Relaxed structures from a DFT study of these cases:
- N on Si's site with added H near the interface of Si4O5N2 on Si(001)
- N on Si's site near the interface of Si4O5N2 on Si(001)

They can include metastable forms and reference structures, such as a clean host or a free molecule. Learned potentials proposed many of the starting structures, and made any amorphous part.

A periodic cell (H7N23O54Si153), relaxed in r2SCAN:
237
Lattice="11.5491 0 0 0 11.5491 0 -0.5436 -0.5228 28.8671" pbc="T T T"
O 10.91 7.308 0.162
O 0.396 11.333 0.292
O 3.307 11.309 0.324
Si 10.301 11.417 0.488
Si 2.193 3.546 0.623
Si 9.299 3.849 0.58
O 5.153 6.016 0.587
Si 4.577 7.528 0.644
Si 4.952 11.251 0.619
Si 5.197 3.278 0.811
Si 9.465 7.446 1.004
Si 2.278 7.568 1.017
Si 1.846 11.333 1.115
Si 9.566 1.782 1.808
O 5.568 8.063 1.823
Si 5.471 5.223 2.032
Si 1.794 5.5 2.019
Si 9.553 9.574 1.959
Si 5.49 1.453 2.125
Si 1.838 1.815 2.215
Si 9.37 5.514 2.238
Si 5.542 9.652 2.278
Si 1.822 9.404 2.375
Si 7.588 1.698 3.26
Si 11.359 1.835 3.408
Si 11.403 5.531 3.43
Si 7.384 5.582 3.427
Si 7.619 9.63 3.39
Si 3.652 5.53 3.508
Si 11.342 9.43 3.51
Si 3.699 1.702 3.62
Si 3.696 9.54 3.733
Si 7.502 3.619 4.74
Si 7.5 7.586 4.71
Si 11.361 7.471 4.812
Si 11.373 11.42 4.78
Si 7.589 11.457 4.818
Si 3.709 3.652 4.922
Si 11.381 3.67 4.866
Si 3.706 7.486 4.873
Si 3.651 11.423 5.045
Si 9.412 7.494 6.138
Si 1.753 3.641 6.243
Si 5.657 3.625 6.231
Si 9.416 3.654 6.176
Si 1.743 7.499 6.186
Si 5.647 7.522 6.192
Si 5.667 11.391 6.222
Si 9.486 11.402 6.189
Si 1.678 11.399 6.252
Si 9.425 5.589 7.544
Si 1.721 9.438 7.536
Si 9.456 9.439 7.512
Si 1.735 1.735 7.624
Si 5.649 1.713 7.617
Si 9.458 1.735 7.583
Si 1.755 5.59 7.577
Si 5.663 5.586 7.559
Si 5.628 9.448 7.559
Si 3.696 1.694 8.933
Si 3.71 5.586 8.916
Si 11.364 5.586 8.924
Si 7.554 9.447 8.917
Si 11.37 9.438 8.906
Si 3.659 9.452 8.876
Si 7.558 1.676 8.988
Si 11.368 1.72 8.967
Si 7.547 5.583 8.963
Si -0.168 3.644 10.286
Si 3.705 3.624 10.256
Si 7.55 3.623 10.283
Si -0.156 7.537 10.274
Si 3.676 7.549 10.254
Si 7.551 7.546 10.289
Si -0.165 11.327 10.328
Si 3.673 11.322 10.308
Si 7.548 11.295 10.395
Si 1.78 3.586 11.61
Si 5.623 3.613 11.621
Si 9.462 3.598 11.635
Si 5.598 7.616 11.612
Si 9.486 7.57 11.637
Si 1.766 7.497 11.654
Si 1.769 11.313 11.703
Si 5.558 11.287 11.723
Si 9.508 11.294 11.76
Si 5.599 5.637 12.811
Si 9.498 5.589 12.848
Si 1.782 5.502 12.929
Si 5.576 1.692 13.023
Si 1.752 1.699 13.058
Si 9.475 1.709 13.069
Si 1.808 9.392 13.092
Si 5.576 9.407 13.204
Si 9.528 9.373 13.188
Si 7.54 5.758 14.052
Si -0.184 5.389 14.222
Si 3.752 5.534 14.224
Si 3.679 1.71 14.43
Si 7.503 1.694 14.374
Si -0.16 1.653 14.466
Si 7.568 9.569 14.544
Si -0.027 9.229 14.559
Si 3.615 9.281 14.637
Si 7.379 3.832 15.277
Si 7.532 7.508 15.632
Si 3.686 3.717 15.711
Si 0.24 7.088 15.732
Si 3.71 -0.194 15.833
Si -0.228 3.607 15.816
Si -0.149 11.241 15.834
Si 3.396 7.129 15.912
Si 7.638 -0.033 16.046
N 1.788 6.35 16.446
Si 9.111 3.866 16.745
Si 5.666 4.403 16.777
Si 9.608 7.064 16.783
Si 1.778 4.545 16.864
H 1.765 1.707 16.992
Si 5.666 6.746 16.982
Si 1.747 0.205 17.052
Si 5.59 -0.035 17.282
N 9.278 5.435 17.433
Si 9.692 -0.033 17.469
O 8.351 2.759 17.765
O 0.945 8.44 18.195
O 5.366 10.138 18.204
O 6.089 3.955 18.337
H 0.012 8.136 18.262
N 5.675 1.365 18.382
O 1.985 4.017 18.444
O 10.261 1.14 18.505
O 6.235 6.932 18.522
N 9.818 7.659 18.455
O 9.422 10.26 18.467
Si 6.943 2.595 18.577
Si 9.667 6.009 18.968
Si 1.834 0.097 19.39
O 3.268 8.791 19.372
Si 9.343 8.978 19.445
O 11.103 5.457 19.455
Si 4.363 9.998 19.494
N 3.56 -0.009 19.581
Si 1.661 8.607 19.641
Si 4.551 1.403 19.734
N 1.046 1.684 19.874
Si 1.955 3.235 19.901
Si 7.091 7.051 19.896
Si 10.872 1.461 19.995
N 7.754 8.661 20.009
O 7.436 2.303 20.078
N 8.454 5.934 20.136
N 1.199 10.212 20.209
N 3.504 2.65 20.46
O 1.271 7.249 20.547
O 7.476 -0.307 20.804
O 10.129 2.637 20.845
Si 0.441 5.81 20.772
O 10.341 9.172 20.764
O 5.319 9.677 20.768
O 10.593 0.174 20.934
O 1.391 4.453 20.915
H 6.108 6.835 20.957
Si 6.926 9.74 21.048
Si 7.031 1.205 21.219
Si -0.159 10.358 21.235
N 5.345 1.247 21.308
Si 9.013 5.68 21.743
H 2.807 0.707 22.009
Si 3.853 1.735 22.007
N 10.755 5.936 22.013
Si 9.255 2.709 22.239
O 8.625 4.196 22.259
O 8.005 1.674 22.422
O 8.093 6.737 22.552
O 7.235 9.285 22.585
O 0.39 10.482 22.759
Si 7.202 7.838 23.317
O 5.624 7.418 23.373
O 10.194 2.432 23.522
O 3.955 2.102 23.601
H 1.26 4.764 23.727
Si 10.97 6.208 23.71
O 10.819 7.789 24.077
Si 0.985 10.964 24.212
O 2.512 -0.014 24.318
H 7.075 4.416 24.324
N 0.863 5.494 24.304
O 3.219 8.114 24.337
O 9.649 5.581 24.44
Si 4.694 7.524 24.693
O 0.085 0.636 24.758
Si 3.586 1.088 24.868
Si 10.46 1.72 24.948
N 7.829 7.782 24.912
N 0.882 9.536 25.146
N 7.111 4.985 25.159
Si 8.386 6.12 25.307
Si 10.909 8.8 25.349
O 4.907 0.304 25.396
O 4.59 6.042 25.383
O 9.787 9.956 25.419
Si 2.194 8.539 25.544
O 9.175 0.957 25.578
N 5.373 8.633 25.82
O 10.9 2.877 25.974
Si 1.35 5.582 25.962
Si 7.053 8.854 26.034
N 7.262 10.574 26.013
O 3.031 1.996 26.088
Si 5.736 5.165 26.163
O 1.8 7.114 26.213
Si 8.888 11.05 26.23
O 2.48 4.506 26.397
Si 5.917 -0.06 26.635
O 10.873 7.961 26.728
O 2.962 9.408 26.656
N 5.103 3.692 26.787
N 8.873 6.186 26.932
Si 3.405 3.311 26.996
N 0.008 5.297 27.009
Si 4.452 9.114 27.174
O 6.482 1.314 27.284
Si -0.408 3.664 27.354
O 6.296 6.05 27.416
Si 10.459 6.549 27.423
O 7.451 8.402 27.551
O 9.226 11.04 27.822
Si 6.085 2.767 27.917
Si 7.628 6.814 27.944
N 5.098 10.555 27.872
O 0.729 2.846 28.154
O 4.366 7.895 28.216
O 9.92 3.658 28.383
O 7.453 3.442 28.456
H 1.215 7.287 28.529
N 3.193 2.98 28.709

A periodic cell (H7N23O54Si153), relaxed in r2SCAN:
237
Lattice="11.5491 0 0 0 11.5491 0 -0.5436 -0.5228 28.8671" pbc="T T T"
O 10.907 7.303 0.162
O 0.393 11.339 0.29
O 3.305 11.316 0.32
Si 10.299 11.417 0.486
Si 2.194 3.55 0.629
Si 9.294 3.849 0.584
O 5.153 6.017 0.585
Si 4.571 7.527 0.646
Si 4.947 11.247 0.623
Si 5.204 3.283 0.816
Si 9.461 7.445 1
Si 2.271 7.577 1.007
Si 1.844 11.341 1.111
Si 9.559 1.783 1.805
O 5.552 8.063 1.833
Si 5.469 5.23 2.033
Si 1.784 5.512 2.006
Si 9.546 9.577 1.95
Si 5.486 1.454 2.125
Si 1.834 1.82 2.215
Si 9.361 5.518 2.236
Si 5.531 9.654 2.283
Si 1.817 9.412 2.37
Si 7.583 1.708 3.257
Si 11.353 1.845 3.403
Si 11.398 5.544 3.417
Si 7.377 5.598 3.422
Si 7.613 9.641 3.382
Si 3.64 5.544 3.494
Si 11.335 9.441 3.501
Si 3.694 1.712 3.618
Si 3.686 9.552 3.734
Si 7.493 3.636 4.727
Si 7.493 7.6 4.702
Si 7.581 -0.081 4.811
Si 11.354 7.482 4.8
Si 11.364 11.431 4.773
Si 3.697 3.67 4.907
Si 11.376 3.688 4.85
Si 3.694 7.495 4.864
Si 3.642 11.435 5.043
Si 9.406 7.509 6.124
Si 1.743 3.664 6.228
Si 5.643 3.653 6.209
Si 9.411 3.682 6.154
Si 1.732 7.514 6.177
Si 5.636 7.535 6.177
Si 1.667 11.415 6.246
Si 5.66 11.406 6.217
Si 9.477 11.418 6.182
Si 5.651 5.606 7.547
Si 9.417 5.609 7.534
Si 9.447 9.449 7.498
Si 1.71 9.453 7.527
Si 5.618 9.456 7.545
Si 5.635 1.748 7.587
Si 1.723 1.761 7.605
Si 9.452 1.769 7.553
Si 1.744 5.608 7.571
Si 3.687 1.729 8.905
Si 7.548 1.732 8.941
Si 11.355 1.755 8.941
Si 3.7 5.611 8.908
Si 7.536 5.605 8.949
Si 11.353 5.611 8.918
Si 7.543 9.447 8.899
Si 3.651 9.467 8.862
Si 11.357 9.455 8.894
Si 3.697 3.649 10.245
Si -0.183 -0.185 10.291
Si -0.181 3.669 10.276
Si 7.541 3.656 10.276
Si 7.537 7.549 10.294
Si -0.17 7.561 10.273
Si 3.663 7.57 10.252
Si 7.534 11.345 10.299
Si 3.669 11.356 10.265
Si 1.761 -0.2 11.645
Si 1.77 3.62 11.596
Si 5.612 3.649 11.616
Si 9.453 3.638 11.634
Si 5.579 7.624 11.618
Si 9.475 7.576 11.644
Si 5.582 11.333 11.637
Si 9.454 -0.206 11.673
Si 1.752 7.532 11.655
Si 5.557 5.647 12.848
Si 1.765 5.527 12.93
Si 9.514 5.601 12.893
Si 1.75 1.719 13.02
Si 5.595 1.701 12.98
Si 9.426 1.718 13.026
Si 1.799 9.462 13.054
Si 5.617 9.492 13.119
Si 9.459 9.458 13.099
Si 7.526 5.782 14.055
Si -0.149 5.439 14.291
Si 3.688 5.594 14.278
Si -0.194 1.64 14.382
Si 3.697 1.728 14.372
Si 7.483 1.714 14.384
Si -0.127 9.352 14.412
Si 3.693 9.416 14.507
Si 7.556 9.587 14.527
Si 7.32 3.861 15.282
Si 0.211 7.326 15.6
Si 7.54 7.524 15.636
Si 3.701 3.691 15.694
Si -0.19 -0.273 15.805
Si 3.726 -0.138 15.82
Si 11.217 3.529 15.765
Si 3.398 7.396 15.777
Si 7.62 -0.026 16.056
N 1.781 7.213 16.28
Si 9.052 3.867 16.75
Si 5.628 4.462 16.818
Si 9.64 7.101 16.774
Si 1.732 3.394 16.941
H 1.733 1.706 16.993
Si 5.633 6.834 16.969
Si 1.73 0.052 17.07
Si 5.578 -0.031 17.317
N 9.327 5.428 17.39
Si 9.682 -0.037 17.481
H 1.44 7.958 17.487
O 8.314 2.768 17.789
O 1.045 8.581 18.233
O 5.345 10.131 18.219
N 5.653 1.364 18.43
O 6.057 3.968 18.36
N 9.76 7.628 18.442
O 10.267 1.133 18.523
O 1.982 3.667 18.523
O 6.245 6.97 18.506
O 9.463 10.248 18.471
Si 6.911 2.609 18.613
Si 9.671 5.996 18.944
Si 9.388 8.946 19.432
Si 1.836 0.029 19.472
O 11.095 5.414 19.452
O 3.335 8.734 19.543
N 3.56 -0.05 19.614
Si 4.393 9.964 19.551
Si 1.697 8.573 19.684
Si 4.553 1.355 19.802
Si 7.112 7.064 19.877
Si 10.843 1.386 20.04
N 1.029 1.561 19.986
N 7.791 8.664 20.014
O 7.417 2.319 20.112
Si 1.933 3.087 20.061
N 8.452 5.908 20.118
N 1.212 10.166 20.281
O 1.294 7.182 20.543
N 3.493 2.562 20.588
O 7.54 -0.301 20.809
Si 0.432 5.769 20.764
O 10.363 9.107 20.777
O 5.386 9.708 20.804
O 10.534 0.093 20.95
O 10.134 2.587 20.873
O 1.366 4.388 20.933
H 6.127 6.849 20.937
Si 6.993 9.743 21.062
Si 7.058 1.191 21.243
Si -0.172 10.304 21.271
N 5.376 1.188 21.354
Si 9.01 5.664 21.724
N 10.753 5.911 22.009
H 2.904 0.554 22.091
Si 3.89 1.638 22.088
Si 9.262 2.699 22.266
O 8.631 4.182 22.259
O 8.015 1.666 22.455
O 8.098 6.718 22.548
O 7.293 9.284 22.601
O 0.363 10.475 22.796
Si 7.222 7.829 23.315
O 5.636 7.433 23.367
O 10.209 2.429 23.542
O 3.958 2.065 23.659
H 1.289 4.78 23.717
Si 10.967 6.191 23.704
O 10.816 7.774 24.067
Si 0.972 10.947 24.245
H 7.074 4.405 24.315
N 0.861 5.482 24.306
O 3.222 8.107 24.341
O 2.5 -0.039 24.367
O 9.655 5.564 24.447
Si 4.701 7.52 24.686
O 0.083 0.626 24.794
Si 3.577 1.054 24.922
N 7.836 7.763 24.915
Si 10.457 1.709 24.968
N 7.113 4.966 25.155
N 0.878 9.512 25.164
Si 8.389 6.1 25.309
Si 10.903 8.778 25.345
O 4.902 0.271 25.425
O 4.597 6.032 25.366
O 9.787 9.942 25.417
O 9.164 0.943 25.575
Si 2.197 8.524 25.553
N 5.377 8.62 25.823
O 10.881 2.865 25.998
Si 1.351 5.569 25.963
Si 7.058 8.837 26.034
N 7.264 10.558 26.019
O 3.027 1.967 26.135
Si 5.735 5.152 26.155
O 1.809 7.097 26.22
Si 8.888 11.035 26.228
O 2.481 4.489 26.39
Si 5.926 -0.079 26.653
O 10.863 7.938 26.721
O 2.967 9.397 26.661
N 5.102 3.68 26.784
N 8.87 6.161 26.937
Si 3.405 3.303 27.009
N 0.012 5.286 27.014
Si 4.459 9.103 27.176
O 6.484 1.301 27.295
Si -0.405 3.657 27.369
O 6.292 6.038 27.408
Si 10.455 6.531 27.424
O 7.456 8.385 27.55
O 9.227 11.035 27.819
Si 6.089 2.761 27.916
Si 7.625 6.797 27.942
N 5.106 10.538 27.886
O 0.738 2.836 28.156
O 4.373 7.885 28.218
O 7.462 3.437 28.442
O 9.936 3.662 28.413
H 1.207 7.307 28.521
N 3.197 2.99 28.723

A periodic cell (H7N23O54Si153, charge +2), relaxed in r2SCAN:
237
Lattice="11.5491 0 0 0 11.5491 0 -0.5436 -0.5228 28.8671" pbc="T T T"
O 10.912 7.297 0.139
O 0.406 11.349 0.319
O 3.314 11.328 0.346
Si 9.3 3.846 0.549
Si 10.309 11.418 0.498
O 5.162 6.031 0.603
Si 4.959 11.264 0.618
Si 2.19 3.567 0.652
Si 4.59 7.545 0.655
Si 5.181 3.285 0.811
Si 9.473 7.45 0.983
Si 2.289 7.591 1.023
Si 1.855 11.355 1.132
Si 9.573 1.794 1.808
O 5.57 8.079 1.847
Si 5.483 5.231 2.037
Si 1.81 5.529 2.04
Si 9.565 9.576 1.963
Si 5.498 1.467 2.137
Si 1.849 1.835 2.244
Si 9.398 5.518 2.216
Si 5.554 9.67 2.29
Si 1.836 9.422 2.395
Si 7.599 1.721 3.264
Si 11.362 1.859 3.413
Si 7.411 5.594 3.414
Si 11.414 5.556 3.429
Si 7.633 9.652 3.4
Si 3.67 5.553 3.519
Si 11.35 9.455 3.517
Si 3.715 1.723 3.637
Si 3.712 9.569 3.752
Si 7.517 3.643 4.743
Si 7.516 7.602 4.704
Si 7.599 -0.062 4.83
Si 11.375 7.495 4.814
Si 11.379 11.448 4.788
Si 3.726 3.678 4.935
Si 11.395 3.699 4.867
Si 3.723 7.509 4.882
Si 3.667 11.451 5.07
Si 9.426 7.529 6.134
Si 9.496 -0.11 6.202
Si 1.766 3.675 6.245
Si 5.676 3.659 6.241
Si 9.434 3.693 6.172
Si 1.754 7.529 6.187
Si 5.667 7.548 6.194
Si 1.683 11.431 6.261
Si 5.683 11.428 6.252
Si 9.447 5.627 7.539
Si 1.731 9.467 7.537
Si 9.472 9.47 7.512
Si 1.749 1.774 7.627
Si 9.485 1.786 7.588
Si 1.771 5.623 7.58
Si 5.674 5.619 7.568
Si 5.643 9.471 7.566
Si 5.659 1.765 7.651
Si 3.72 5.628 8.926
Si 11.379 5.634 8.925
Si -0.168 9.478 8.908
Si 3.667 9.486 8.874
Si 7.571 9.475 8.918
Si 3.689 1.748 8.96
Si 7.596 1.734 9
Si -0.157 1.764 8.977
Si 7.572 5.629 8.958
Si -0.137 -0.18 10.33
Si -0.151 3.704 10.296
Si 3.689 3.691 10.297
Si 7.559 3.693 10.298
Si -0.143 7.58 10.278
Si 3.686 7.59 10.261
Si 7.582 7.574 10.297
Si 3.685 11.357 10.302
Si 7.606 11.333 10.37
Si 9.491 3.599 11.644
Si 5.623 3.671 11.63
Si 5.616 7.662 11.603
Si 1.789 -0.188 11.711
Si 5.608 -0.17 11.651
Si 1.752 3.669 11.679
Si 1.77 7.574 11.665
Si 9.515 7.603 11.662
Si 9.547 11.287 11.764
Si 5.571 5.692 12.823
Si 9.496 5.617 12.87
Si 5.586 1.741 13.003
Si 1.742 5.651 13.033
Si 1.751 1.749 13.068
Si 9.45 1.701 13.053
Si 1.854 9.446 13.12
Si 5.742 9.512 13.097
Si 9.644 9.379 13.241
Si 7.521 5.736 14.051
Si -0.239 5.239 14.257
Si 3.722 5.681 14.31
Si -0.192 1.607 14.416
Si 7.488 1.675 14.378
Si 3.695 1.838 14.409
Si 3.796 9.562 14.482
Si 7.655 9.611 14.542
Si 0.088 9.2 14.68
Si 7.292 3.808 15.267
Si 7.684 7.52 15.559
Si 4.113 7.567 15.64
Si 3.604 3.812 15.733
Si 3.75 -0.04 15.812
Si 11.195 3.485 15.841
Si -0.158 11.25 15.84
Si 7.642 -0.033 16.081
Si 0.434 7.459 16.584
Si 8.993 3.792 16.757
Si 5.613 4.422 16.801
Si 9.611 6.97 16.817
H 1.735 1.735 16.947
N 1.455 6.053 16.905
Si 5.918 6.756 16.94
Si 1.753 0.237 17.011
Si 1.598 4.29 16.951
Si 5.574 -0.028 17.303
N 9.205 5.356 17.416
H 2.257 6.422 17.422
Si 9.683 -0.09 17.499
O 8.254 2.7 17.785
O 0.96 8.407 17.846
O 5.295 10.109 18.139
O 6.024 3.946 18.343
N 5.615 1.336 18.431
O 9.451 10.158 18.44
O 10.202 1.081 18.546
O 1.933 3.766 18.47
O 6.28 6.965 18.506
N 9.712 7.544 18.477
Si 6.857 2.577 18.631
Si 9.564 5.903 18.981
O 3.197 8.721 19.242
Si 1.787 0.029 19.342
O 10.972 5.267 19.443
Si 1.559 8.526 19.379
Si 4.302 9.918 19.441
Si 9.338 8.897 19.454
N 3.501 -0.092 19.589
Si 4.489 1.317 19.791
N 0.989 1.56 19.918
Si 7.072 7.04 19.93
Si 1.891 3.102 19.972
N 7.745 8.637 20.029
N 1.072 10.099 19.986
Si 10.814 1.355 20.053
O 7.346 2.317 20.134
N 8.367 5.859 20.154
O 1.156 7.152 20.248
N 3.444 2.558 20.52
Si 0.358 5.727 20.693
O 5.283 9.598 20.694
O 7.422 -0.324 20.771
O 10.331 9.055 20.773
O 10.077 2.538 20.881
O 1.328 4.388 20.891
H 6.032 6.834 20.935
O 10.548 0.049 20.962
Si 6.883 9.718 21.033
Si -0.155 10.242 21.187
Si 6.978 1.171 21.252
N 5.293 1.16 21.35
Si 8.97 5.645 21.757
N 10.724 5.919 21.976
H 2.78 0.618 22.063
Si 3.81 1.661 22.064
Si 9.204 2.668 22.273
O 8.589 4.161 22.268
O 7.957 1.627 22.452
O 8.057 6.735 22.53
O 7.172 9.28 22.577
O 0.545 10.38 22.649
Si 7.17 7.831 23.313
O 5.599 7.396 23.375
O 3.914 2.076 23.637
O 10.146 2.438 23.552
H 1.238 4.759 23.706
Si 10.952 6.204 23.68
O 10.789 7.786 24.035
Si 1.01 10.9 24.148
H 7.046 4.406 24.323
N 0.843 5.493 24.28
O 3.206 8.105 24.342
O 2.52 -0.061 24.351
O 9.625 5.58 24.407
O 0.052 0.563 24.599
Si 4.678 7.516 24.7
Si 3.573 1.055 24.906
Si 10.488 1.674 24.933
N 7.812 7.777 24.901
N 0.871 9.503 25.119
N 7.09 4.979 25.154
Si 8.368 6.112 25.292
Si 10.895 8.777 25.323
O 4.914 0.299 25.41
O 4.57 6.04 25.4
O 9.777 9.933 25.421
O 9.216 0.941 25.619
Si 2.179 8.514 25.55
N 5.362 8.636 25.819
Si 1.333 5.56 25.942
O 11.033 2.792 25.954
Si 7.045 8.852 26.029
N 7.266 10.573 26.023
O 3.019 1.955 26.133
Si 5.72 5.16 26.166
O 1.795 7.085 26.216
Si 8.896 11.031 26.243
O 2.454 4.472 26.375
Si 5.927 -0.058 26.645
O 10.873 7.923 26.693
O 2.94 9.384 26.671
N 5.086 3.685 26.79
N 8.859 6.173 26.917
Si 3.39 3.299 26.998
N -0.01 5.263 26.987
Si 4.442 9.118 27.172
O 6.493 1.315 27.301
Si -0.405 3.624 27.328
O 6.285 6.041 27.421
Si 10.449 6.522 27.398
O 7.445 8.395 27.544
O 9.232 11.009 27.838
Si 6.068 2.765 27.92
Si 7.62 6.808 27.93
N 5.091 10.56 27.875
O 0.69 2.85 28.224
O 4.384 7.913 28.235
O 9.85 3.587 28.264
O 7.401 3.465 28.512
H 1.209 7.31 28.542
N 3.176 2.998 28.723

A periodic cell (H7N23O54Si153, charge +2), relaxed in r2SCAN:
237
Lattice="11.5491 0 0 0 11.5491 0 -0.5436 -0.5228 28.8671" pbc="T T T"
O 10.921 7.291 0.138
O 3.311 11.326 0.326
O 0.406 11.353 0.305
Si 10.312 11.416 0.498
Si 9.308 3.84 0.551
O 5.161 6.028 0.594
Si 4.953 11.252 0.623
Si 2.202 3.565 0.663
Si 4.581 7.538 0.654
Si 5.196 3.286 0.823
Si 9.48 7.444 0.986
Si 2.28 7.594 1.015
Si 1.855 11.355 1.124
Si 9.568 1.79 1.805
O 5.552 8.073 1.851
Si 5.48 5.237 2.035
Si 1.801 5.532 2.028
Si 9.56 9.575 1.954
Si 5.488 1.46 2.136
Si 1.846 1.83 2.241
Si 9.394 5.514 2.214
Si 5.539 9.667 2.288
Si 1.826 9.428 2.385
Si 7.588 1.723 3.259
Si 11.354 1.861 3.413
Si 7.403 5.605 3.406
Si 11.408 5.56 3.428
Si 7.624 9.653 3.386
Si 3.658 5.562 3.509
Si 11.341 9.459 3.515
Si 3.705 1.725 3.639
Si 3.696 9.574 3.748
Si 7.499 3.653 4.73
Si 7.501 7.61 4.696
Si 7.585 -0.064 4.817
Si 11.355 7.5 4.81
Si 11.358 11.453 4.791
Si 3.702 3.689 4.922
Si 11.375 3.705 4.862
Si 3.701 7.516 4.875
Si 3.647 11.454 5.068
Si 9.404 7.533 6.132
Si 9.469 -0.101 6.204
Si 1.743 3.687 6.238
Si 5.65 3.678 6.22
Si 9.408 3.704 6.167
Si 1.734 7.537 6.183
Si 5.645 7.557 6.181
Si 5.669 11.433 6.237
Si 1.664 -0.106 6.262
Si 9.41 5.637 7.543
Si 1.702 9.475 7.534
Si 9.435 9.473 7.511
Si 1.717 1.791 7.623
Si 5.638 1.781 7.612
Si 9.438 1.802 7.585
Si 1.739 5.635 7.577
Si 5.649 5.633 7.556
Si 5.62 9.477 7.555
Si 3.681 1.767 8.923
Si 3.694 5.641 8.912
Si 11.345 5.642 8.922
Si 3.644 9.496 8.863
Si 7.536 9.475 8.922
Si 11.347 9.486 8.901
Si 7.536 1.781 8.995
Si 11.348 1.792 8.964
Si 7.528 5.641 8.963
Si 3.656 -0.165 10.267
Si 7.519 -0.18 10.328
Si 11.352 -0.158 10.302
Si -0.194 3.715 10.296
Si 3.686 3.693 10.264
Si 7.524 3.727 10.333
Si -0.19 7.592 10.276
Si 3.651 7.601 10.253
Si 7.522 7.574 10.319
Si 1.757 3.665 11.616
Si 1.735 7.57 11.649
Si 5.551 7.658 11.638
Si 1.75 -0.158 11.651
Si 5.552 -0.181 11.654
Si 9.447 -0.17 11.694
Si 5.575 3.719 11.668
Si 9.454 3.699 11.678
Si 9.466 7.607 11.664
Si 1.737 5.587 12.946
Si 5.496 5.726 12.931
Si 5.583 1.742 12.981
Si 1.729 1.761 13.025
Si 9.405 1.762 13.035
Si 9.51 5.665 12.961
Si 1.784 9.488 13.048
Si 5.596 9.517 13.136
Si 9.435 9.483 13.115
Si 7.495 5.816 14.096
Si -0.217 1.693 14.38
Si 7.464 1.735 14.389
Si 3.684 1.79 14.352
Si -0.12 5.484 14.374
Si 3.578 5.685 14.389
Si -0.126 9.445 14.416
Si 3.649 9.495 14.529
Si 7.532 9.64 14.543
Si 7.279 3.873 15.289
Si -0.014 7.446 15.649
Si 7.48 7.584 15.643
Si 3.657 3.726 15.719
Si -0.227 -0.207 15.813
Si 3.743 -0.059 15.807
Si 11.182 3.549 15.814
Si 3.541 7.54 15.914
Si 7.611 0.005 16.07
Si 8.994 3.866 16.763
Si 5.595 4.448 16.843
Si 9.492 7.117 16.823
N 1.624 7.436 16.793
Si 1.736 0.079 16.999
H 1.711 1.713 16.971
Si 1.7 3.352 16.957
Si 5.673 6.814 17.021
Si 5.58 -0.014 17.317
H 1.614 6.533 17.282
N 9.234 5.447 17.383
Si 9.651 -0.055 17.507
O 8.277 2.774 17.811
O 1.319 8.44 17.809
O 5.351 10.118 18.171
N 5.63 1.353 18.447
O 6.018 3.962 18.379
O 10.221 1.104 18.549
O 1.981 3.638 18.529
O 6.227 6.967 18.548
N 9.806 7.599 18.469
O 9.474 10.195 18.461
Si 6.878 2.604 18.645
Si 9.636 5.956 18.948
Si 1.834 -0.023 19.363
O 11.042 5.29 19.402
O 3.373 8.659 19.407
Si 1.749 8.459 19.456
Si 9.381 8.914 19.457
Si 4.407 9.924 19.503
N 3.544 -0.112 19.596
Si 4.534 1.305 19.823
N 1.028 1.487 19.938
Si 7.1 7.046 19.929
N 7.784 8.644 20.018
N 1.138 10.015 19.967
Si 10.841 1.317 20.058
O 7.383 2.317 20.139
Si 1.926 3.02 20.059
N 8.428 5.886 20.119
O 1.266 7.079 20.234
N 3.478 2.509 20.593
Si 0.397 5.685 20.697
O 7.526 -0.314 20.787
O 10.374 9.021 20.783
O 5.378 9.66 20.762
O 10.598 -0.012 20.931
O 10.139 2.501 20.904
O 1.34 4.328 20.907
H 6.1 6.832 20.97
Si 6.983 9.732 21.063
Si -0.099 10.19 21.184
Si 7.041 1.169 21.26
N 5.356 1.131 21.364
Si 9.007 5.653 21.73
N 10.766 5.907 21.962
H 2.887 0.515 22.096
Si 3.877 1.596 22.111
O 8.632 4.163 22.224
Si 9.25 2.676 22.285
O 8.002 1.64 22.466
O 8.099 6.734 22.515
O 7.278 9.282 22.595
O 0.62 10.358 22.626
Si 7.22 7.825 23.32
O 5.639 7.421 23.362
O 10.18 2.466 23.57
O 3.951 2.047 23.665
H 1.21 4.69 23.735
Si 10.976 6.188 23.679
O 10.816 7.772 24.022
Si 1.035 10.884 24.149
H 7.071 4.379 24.32
N 0.864 5.472 24.276
O 3.234 8.095 24.327
O 2.535 -0.069 24.37
O 9.642 5.564 24.39
O 0.055 0.545 24.554
Si 4.71 7.51 24.69
Si 3.592 1.034 24.942
Si 10.51 1.663 24.937
N 7.843 7.757 24.907
N 7.112 4.958 25.147
N 0.888 9.485 25.109
Si 8.39 6.088 25.296
Si 10.911 8.76 25.32
O 4.933 0.273 25.425
O 4.602 6.025 25.367
O 9.797 9.921 25.414
Si 2.204 8.5 25.538
O 9.233 0.925 25.6
N 5.385 8.619 25.819
Si 1.351 5.544 25.943
O -0.487 2.764 25.967
Si 7.067 8.835 26.033
N 7.284 10.557 26.022
O 3.032 1.941 26.153
Si 5.738 5.142 26.157
O 1.812 7.071 26.196
Si 8.913 11.018 26.24
O 2.475 4.458 26.366
Si 5.947 -0.078 26.663
O 10.887 7.9 26.681
O 2.963 9.374 26.654
N 5.101 3.671 26.787
N 8.878 6.148 26.917
Si 3.405 3.292 27.014
N 0.008 5.246 26.986
Si 4.46 9.102 27.173
O 6.505 1.302 27.308
Si -0.383 3.607 27.339
O 6.301 6.032 27.404
Si 10.466 6.504 27.402
O 7.471 8.377 27.543
O 9.243 11.008 27.83
Si 6.082 2.756 27.927
Si 7.637 6.788 27.931
N 5.106 10.541 27.882
O 0.718 2.834 28.221
O 4.388 7.892 28.225
O 9.875 3.577 28.276
O 7.424 3.461 28.49
H 1.213 7.312 28.527
N 3.191 3.002 28.732
